{"compound": "monoclinic HfO2", "space_group": "P21/c", "system": "Na on Hf's site, charge -2, spin 1/2, about C1 symmetry, nucleus: Hf with 7 O at 2.03 to 2.31 Å, 2.04 Å from the atom with the most spin", "method": "HSE06 hybrid DFT", "remark": "this charge is never the stable one; the isotropic part lacks core polarization", "A_iso(¹⁷⁷Hf) [MHz]": -25.0, "dipolar ¹⁷⁷Hf hyperfine coupling constant T (A∥ = a_iso + 2T) [MHz]": 1.03}